We ran r2SCAN+rVV10 on a Pca2_1 HfO2 (001) slab in vacuum (2 cation layers) (polar c axis, 1×2 supercell, 1 O²⁻ added to the positive surface and as many removed from the negative surface per 52 Å² cell, surfaces labeled by the as-cut polarization) (remark: not checked against measurements; the film left that phase as it relaxed, and what it became depends on the search; rough, as the bare film leaves this phase) and found that its energy change from the bare film (per pair of charges put on the faces, negative if favorable) is -0.175 eV. When a free-standing (100) film of 8 cation layers cut from tetragonal (P42/nmc) ZrO2 (indexed on a 3.6 × 3.6 × 5.2 Å cell, with 3 H2O taken up on each face per 37 Å² cell) is calculated with one-shot HSE06 on r2SCAN+rVV10 orbitals and geometries (remark: the same calculation in r2SCAN+rVV10 missed its lab check; rough, as the bare film leaves this phase), the energy change from the bare film (per H2O taken up, negative if favorable) is -1.008 eV.